First-principles data

* Mg3Ge2 in P43212, #96: HSE06 hybrid DFT (remark: doubtful: it includes the strain energy of another functional's geometry) formation enthalpy -0.13 eV/atom
* WMo2Te6 in P-6m2, #187, neutral Te vacancy (V_Te) (site 1 of 3), 36-atom cell: r²SCAN+rVV10 average outward movement of the atoms coordinating the defect site -0.077 angstrom, largest host-atom relaxation distance 0.093 angstrom
* ScFe5Ga7 in Imm2, #44, neutral Fe antisite on the Ga site (Fe_Ga) (next to 4 Fe, 9 Ga and 1 Sc), 26-atom cell: HSE06 hybrid DFT electronic DOS in a window of about ±0.4 eV centered on the Fermi energy 0.289 states/eV per atom, electron spin polarization in an energy window around E_F -19.20 %, total spin moment per cell 29.31 μ_B, largest local magnetic moment (spin contribution) 3.272 μ_B
* BaGa2Al4, (110)-cut slab, about 9 Å thick (on the ordered crystal's own axes), with Ge for the outermost Ga: DFT (PBEsol) WF 3.92 eV
* ScZrTe in P4/nmm: HSE06 hybrid DFT electronic DOS in a window of about ±0.4 eV centered on the Fermi energy 0.489 states/eV per atom
* TaAuAg, (110)-cut slab, about 8 Å thick, with Mg for the outermost Ag: HSE06 hybrid DFT WF 4.33 eV
* Ca2IrPdZn (100) surface in Imm2, #44, 8.3 Å film: DFT (PBEsol) (remark: doubtful) electronic DOS in a window of about ±0.2 eV centered on the Fermi energy 0.423 states/eV per atom
* TiPSe, (001) film, about 12 Å thick (on the ordered crystal's own axes), with S for the outermost Se: LDA (VWN) calculated band-gap energy 0.00 eV